DFT results

MoOCl₃_ads + AlH₃_ads → AlH₃Cl_ads + MoOCl₂_ads over Mo(110) by r²SCAN+rVV10//rev-vdW-DF2 (remark: the same calculation in rev-vdW-DF2 missed its lab check; only an estimate, as no saddle converged; further bonds break past the saddle) -> activation barrier from the separately adsorbed reactants 0.95 eV
reaction dmpd* + O* → CH3C(CH)CHC(CH2)CH3* + OH* on Ru(10-15), dmpd: 2,4-dimethylpentadienyl by rev-vdW-DF2 (remark: this method missed its lab check) -> activation barrier from the separately adsorbed reactants 1.91 eV
Langmuir–Hinshelwood step cyclo[CCCH₂CHCHCHCH₂CH](a) + O(a) → cyclo[CCCH₂CHCHCCH₂CH](a) + OH(a) over Rh(211) by rev-vdW-DF2 (remark: this method missed its lab check) -> activation barrier from the separately adsorbed reactants 2.01 eV
adsorbed HCl + adsorbed O → adsorbed OH + adsorbed Cl over Ir(111) by r²SCAN+rVV10//rev-vdW-DF2 (remark: the same calculation in rev-vdW-DF2 missed its lab check) -> activation barrier from the separately adsorbed reactants 0.05 eV